Computed values

densified glassy SiO2, one Ne atom, guest in the most stable position of one cell, its centre 2.77 Å from the nearest atom of the empty glass, nearest guest–host pair Ne–O at 2.79 Å by r2SCAN on r2SCAN+rVV10 geometries (remark: not checked against measurements; the glass is a bond-switching model) => solution energy E_sol (gas-phase reference, negative = bound) -0.03 eV
amorphous In-Ga-Zn oxide (In:Ga:Zn = 5:1:6), O atom (neighbours Zn at 1.90 Å (which has 4 O), Zn at 1.91 Å (4 O), Zn at 1.98 Å (4 O)), defect-free, quenched sample 3, 1 eV broadening, energy scale calibrated to ZnO's measured peak by r2SCAN with half a core hole (remark: not checked against measurements; a learned potential made the glass) => O K-edge σ_abs at peak 1 of 3 0.93 Mb, peak absorption cross section at the oxygen K edge (2nd peak out of 3) 1.32 Mb, O K-edge XANES intensity at the top of peak 3 of 3 (as a cross section) 0.58 Mb
H-passivated Si(110), reaction CH3(g) + H* → CH4(g) (abstraction by a radical) at a surface Si atom, slab area 1.25 nm² per cell by transition-state theory on HSE06-D3(BJ)//r2SCAN+rVV10 with a CCSD(T) cluster correction (remark: r2SCAN+rVV10 missed its lab check on barriers) => log10 of the barrier-crossing rate in s⁻¹ per vacant site from the gas phase at 400 °C and 1 Torr 3.1, log10 of the barrier-crossing rate in s⁻¹ per vacant site from the gas phase at 600 °C and 1 Torr 3.5, log10 of the barrier-crossing rate in s⁻¹ per vacant site from the gas phase at 800 °C and 1 Torr 3.7, log10 of the barrier-crossing rate in s⁻¹ per vacant site from the gas phase at 1000 °C and 1 Torr 3.9
a-InGaZnO4 obtained at a quenching rate of 270 K ps⁻¹, O atom (bonded to 1 In, 1 Ga and 1 Zn; 3.08 Å from the defect) at an O vacancy holding one H (charge +1; as H on metal; the missing O was bonded to 1 In, 1 Ga and 2 Zn; nearest metals Ga at 1.9 Å, In at 2.2 Å, Zn at 2.3 Å, Zn at 2.5 Å and Zn at 3.6 Å) by r²SCAN (remark: not checked against measurements; a learned potential made the glass; includes a lasting rearrangement of the glass; without the cell's charged background, about 0.2 eV higher per unit of positive charge; with the core hole its sign may differ) => initial-state O 1s core-level shift (CLS) from the mean O binding energy in the defect-free film -0.31 eV, change in the atom's initial-state O 1s binding energy on introducing the defect 0.09 eV
niobium at the Σ11 (332)[1-10] symmetric tilt boundary of body-centered cubic Mo, substitutional at the most open Mo site, one solute per 0.93 nm² by r²SCAN (remark: this method missed its lab check) => segregation energy relative to a substitutional site in bulk Mo (negative = favorable segregation) -0.22 eV
bare ruthenium(0001), reaction TiCl4 → TiCl3* + Cl* at a full inhibitor layer of acetic acid (bound by AcOH → C2H3O2* + ½ H2; 7.6 per nm²), cell footprint 1.57 nm², gas pressure set to 10 Pa by transition-state theory on rev-vdW-DF2//r2SCAN+rVV10 (remark: not checked against measurements; the adsorbed precursor is ionized, so this holds only at about one per cell; the inhibitors move aside, over an unknown barrier; the product can fall back, so it assumes a further step that takes 1 s; with estimated vibrations) => lg(r_net / s⁻¹) per site, competing pathways excluded, T = 150 °C -23.0, lg(r_net / s⁻¹) per site, competing pathways excluded, T = 250 °C -21.0, lg(r_net / s⁻¹) per site, competing pathways excluded, T = 350 °C -19.6